GaAlNAs (R3m)
functional: r²SCAN+D3(BJ)
DOS within ~0.2 eV of E_F: 0.125 states/eV per atom

YSn3 (Pm-3m)
functional: optB86b-vdW
remark: doubtful: the k-mesh, or the interpolation on it, may be too coarse
DOS within ~0.2 eV of E_F: 0.499 states/eV per atom

TiAl (titanium aluminide) (P4/nmm), (100) surface, 8.4 Å film
functional: vdW-DF-cx
DOS within ~0.2 eV of E_F: 0.978 states/eV per atom

vacancy-ordered double perovskite Rb2WCl6, (111) surface, 11.4 Å film
functional: DFT-PBE
DOS within ~0.2 eV of E_F: 1.251 states/eV per atom

CsCl-type MgPd, (110) surface, 11.3 Å film
functional: WC
DOS within ~0.2 eV of E_F: 0.405 states/eV per atom

Rh (Fm-3m), (111) surface, 15.3 Å film
functional: DFT-PBE
remark: doubtful: the k-mesh, or the interpolation on it, may be too coarse
DOS within ~0.2 eV of E_F: 1.496 states/eV per atom

PdNiGe2 (Pmn21)
functional: DFT (r2SCAN)
DOS within ~0.2 eV of E_F: 0.245 states/eV per atom

ordered Mo0.75W0.25Si2 (Immm), (010) surface, 11.7 Å film
functional: r²SCAN+rVV10
DOS within ~0.2 eV of E_F: 0.259 states/eV per atom

ordered ThSi0.5Ge0.5 (Pmc21), (010) surface, 5.9 Å film
functional: DFT (r2SCAN)
DOS within ~0.2 eV of E_F: 1.064 states/eV per atom

TiAl3-type VPd3, (100) surface, 3.8 Å film
functional: WC
DOS within ~0.2 eV of E_F: 1.191 states/eV per atom
DOS spin polarization near E_F: 38.92 %
maximum atom-resolved spin moment: 1.650 Bohr magnetons

ordered NiGe0.5Si0.5 (Pmc21), (010) surface, 16.8 Å film
functional: DFT (LDA)
DOS within ~0.2 eV of E_F: 0.424 states/eV per atom

Ti4CS (I-4m2)
functional: RPBE
DOS within ~0.2 eV of E_F: 0.555 states/eV per atom

Mo2Co (I4/mcm), (101) surface, 7.4 Å film
functional: DFT-PBEsol
DOS within ~0.2 eV of E_F: 1.244 states/eV per atom

TaMoGe2Si2, (100) film, about 8 Å thick (on the ordered crystal's own axes), with C for the outermost Ge
functional: WC
DOS within ~0.2 eV of E_F: 0.520 states/eV per atom

ordered Hf0.5Zr0.5Si (Pmc21), (010) surface, 5.2 Å film
functional: DFT-PBEsol
DOS within ~0.2 eV of E_F: 1.015 states/eV per atom

RuAl, (110) film, about 12 Å thick, with Ti for the outermost Al
functional: DFT-PBEsol
DOS within ~0.2 eV of E_F: 0.625 states/eV per atom

RuGe2, slab model of the (111) surface, about 14 Å thick
functional: DFT (LDA)
DOS within ~0.2 eV of E_F: 0.640 states/eV per atom

Mo3Ru3Co (R3m)
functional: DFT (LDA)
DOS within ~0.2 eV of E_F: 1.184 states/eV per atom
DOS spin polarization near E_F: -8.59 %
maximum atom-resolved spin moment: 0.562 Bohr magnetons

BaZrTe6 (Amm2)
functional: DFT (r2SCAN)
DOS within ~0.2 eV of E_F: 0.350 states/eV per atom

β-molybdenum diboride, (11-20) surface, 7.5 Å film
functional: DFT (r2SCAN)
DOS within ~0.2 eV of E_F: 0.429 states/eV per atom

Pd (palladium) (Fd-3m), (001) surface, 6.6 Å film
functional: DFT (r2SCAN)
DOS within ~0.2 eV of E_F: 1.501 states/eV per atom

CoCu3 (P4/mmm), (110) surface, 3.5 Å film
functional: DFT (LDA)
DOS within ~0.2 eV of E_F: 0.679 states/eV per atom
DOS spin polarization near E_F: -43.62 %
maximum atom-resolved spin moment: 1.863 Bohr magnetons

TiSi2 (titanium disilicide), slab model of the (001) surface, about 7 Å thick, with Al for the outermost Si
functional: DFT-PBEsol
DOS within ~0.2 eV of E_F: 0.835 states/eV per atom

SnCuS2 (P4mm), 2D sheet, 3 layers
functional: rev-vdW-DF2
remark: doubtful: the k-mesh, or the interpolation on it, may be too coarse
DOS within ~0.2 eV of E_F: 0.384 states/eV per atom

Co2B (dicobalt boride) (I4/mcm), (101) surface, 7.9 Å film
functional: DFT-PBEsol
DOS within ~0.2 eV of E_F: 1.208 states/eV per atom
DOS spin polarization near E_F: -57.28 %
maximum atom-resolved spin moment: 1.244 Bohr magnetons

Cu2GaBi (P-6m2)
functional: PW91
DOS within ~0.2 eV of E_F: 0.325 states/eV per atom
average v_F: 10.58 10⁵ m/s

Ta3MoCo2 (Fmm2), (110) surface, 8.5 Å film
functional: DFT-PBEsol
DOS within ~0.2 eV of E_F: 1.056 states/eV per atom

NiSi (nickel monosilicide), slab model of the (010) surface, about 10 Å thick, with Pt for the outermost Ni
functional: PW91
DOS within ~0.2 eV of E_F: 0.281 states/eV per atom

WMo3 (Cmmm), (010) surface, 11.1 Å film
functional: DFT (r2SCAN)
remark: doubtful
DOS within ~0.2 eV of E_F: 0.632 states/eV per atom

tetragonal tungsten disilicide (I4/mmm), (001) surface, 7.9 Å film
functional: DFT-PBE
DOS within ~0.2 eV of E_F: 0.600 states/eV per atom

ordered Ta0.5Nb0.5WO4 (Cmmm), (010) surface, 3.5 Å film
functional: DFT-PBE
DOS within ~0.2 eV of E_F: 0.512 states/eV per atom

TiGeSb (P4/nmm)
functional: DFT (LDA)
DOS within ~0.2 eV of E_F: 0.434 states/eV per atom